Simulation summary

## wurtzite BeO with Mg on 8.33% of the cation sites, stress-free, one quasi-random Be44Mg4O48 cell
PBEsol results
remark: not checked against measurements
static permittivity perpendicular to c (at fixed strain): 7.17
static permittivity along c (at fixed strain): 8.21
optical permittivity perpendicular to c: 3.12
optical permittivity along c: 3.18

## Mg,O-codoped wurtzite GaN with 8.33% of the cation sites occupied by Mg and 8.33% of the anion sites by O, cell and ions relaxed to zero stress, single Ga<sub>44</sub>Mg<sub>4</sub>N<sub>44</sub>O<sub>4</sub> SQS cell
r²SCAN results
remark: not checked against measurements
static permittivity perpendicular to c (at fixed strain): 9.44
static permittivity along c (at fixed strain): 10.64

## wurtzite GaN with Gd on 8.33% of the cation sites, (0001) film at 0% biaxial strain, one quasi-random Ga44Gd4N48 cell
PBEsol results
remark: not checked against measurements
static permittivity perpendicular to c (at fixed strain): 10.80
static permittivity along c (at fixed strain): 12.31

## wurtzite AlN with 16.7% Lu on the cation sublattice, (0001) film, +2% epitaxial strain, one Al<sub>40</sub>Lu<sub>8</sub>N<sub>48</sub> SQS supercell
LDA results
remark: not checked against measurements
static permittivity perpendicular to c (at fixed strain): 9.23
static permittivity along c (at fixed strain): 12.09

## wurtzite Zn<sub>0.67</sub>Mg<sub>0.33</sub>O:Sc with 4.17% cation-site substitution and 2.08% of cation sites vacant for charge compensation, cell and ions relaxed to zero stress, single Zn<sub>29</sub>Mg<sub>16</sub>Sc<sub>2</sub>O<sub>48</sub> SQS cell
r²SCAN results
remark: not checked against measurements
static permittivity perpendicular to c (at fixed strain): 7.32
static permittivity along c (at fixed strain): 10.32

## wurtzite Ga<sub>0.75</sub>Sc<sub>0.25</sub>N with 16.7% In on the cation sublattice, cell and ions relaxed to zero stress, single Ga<sub>28</sub>Sc<sub>12</sub>In<sub>8</sub>N<sub>48</sub> SQS cell
LDA results
remark: not checked against measurements
static permittivity perpendicular to c (at fixed strain): 11.02
static permittivity along c (at fixed strain): 13.09

## AlN (wurtzite), Mg content 16.7% and Zr content 16.7% of cation sites, (0001) film, +1% epitaxial strain, one Al<sub>32</sub>Mg<sub>8</sub>Zr<sub>8</sub>N<sub>48</sub> SQS supercell
r²SCAN+rVV10 results
remark: not checked against measurements
static permittivity perpendicular to c (at fixed strain): 9.57
static permittivity along c (at fixed strain): 13.45

## AlN (wurtzite), Zn content 16.7% and Zr content 16.7% of cation sites, (0001) film, -2% epitaxial strain, one Al<sub>32</sub>Zn<sub>8</sub>Zr<sub>8</sub>N<sub>48</sub> SQS supercell
PBEsol results
remark: not checked against measurements
static permittivity perpendicular to c (at fixed strain): 10.60
static permittivity along c (at fixed strain): 13.93